PBEsol ΔSCF on r2SCAN+rVV10 geometries gives a surface Mg atom (bonded to 5 O; 2.2 Å below the adsorbate-free surface's top heavy atom) beside intact adsorbed SiH2Cl2 on bare MgO (100) substrate (coverage 0.71 per nm²) (remark: its lab check passed, but had no case like this; its calibration, in a metal, may not carry over; a bond of the surface opens) a Mg 2p3/2 BE (vs. E$_{vac}$ of the adsorbate-free surface, one-point calibration to experiment) of 53.47 eV.
HSE06 ΔSCF on r2SCAN+rVV10 geometries predicts that a Mg atom (bonded to 10 C, and to O of the surface) of intact adsorbed Mg(EtCp)2 on α-cristobalite SiO$_2$(101) slab with single (Q3) silanols at a coverage of 4.9 nm⁻² (coverage 0.61 per nm²) (remark: its lab check passed, but had no case like this; its calibration, in a metal, may not carry over) has a Mg 2p3/2 BE (vs. E$_{vac}$ of the adsorbate-free surface, one-point calibration to experiment) of 56.09 eV.
r2SCAN ΔSCF on r2SCAN+rVV10 geometries predicts that a Mg atom (bonded to 6 C, and to 2 N of the surface) of intact adsorbed MgCp2 on Si$_3$N$_4$ (amorphous, 4.3 NH$_2$ + 4.3 NH per nm²) (coverage 0.86 per nm²) (remark: its lab check passed, but had no case like this; one small patch, and a learned potential made the glass; the surface is metastable, as it has a lower form; partly dissociated, with a bond stretched by over 18%; its calibration, in a metal, may not carry over) has a Mg 2p3/2 BE (vs. E$_{vac}$ of the adsorbate-free surface, one-point calibration to experiment) of 54.24 eV.
r2SCAN ΔSCF on r2SCAN+rVV10 geometries predicts that a Mg atom (bonded to 10 C, and to O of the surface) of intact adsorbed MgCp2 on OH- and H-passivated Si(100)-2×1 (one of each per dimer, OH lining one side of the row and H the other) (coverage 0.85 per nm²) (remark: its lab check passed, but had no case like this; its calibration, in a metal, may not carry over) has a Mg 2p3/2 BE (vs. E$_{vac}$ of the adsorbate-free surface, one-point calibration to experiment) of 55.40 eV.
HSE06 ΔSCF on r2SCAN+rVV10 geometries predicts that a Mg atom (in C5H5Mg; bonded to 3 C, and to 3 O of the surface) of reacted MgCp2 (split into C5H5Mg (on O and Zn) and C5H5 (on In)) on clean amorphous InGaZnO$_4$ surface (coverage 0.86 per nm²) (remark: its lab check passed, but had no case like this; one small patch, and a learned potential made the glass; its calibration, in a metal, may not carry over; other products may be lower) has a Mg 2p3/2 BE (vs. E$_{vac}$ of the adsorbate-free surface, one-point calibration to experiment) of 56.16 eV.
RPBE ΔSCF on r2SCAN+rVV10 geometries predicts that a Mg atom (bonded to 10 C) of gaseous bis(ethylcyclopentadienyl)magnesium (Mg(EtCp)2) (isolated molecule) (remark: its lab check passed, but lacked some of these elements; its calibration, in a metal, may not carry over) has a Mg 2p3/2 binding energy (referenced to the vacuum level, calibrated to one measured line) of 56.22 eV.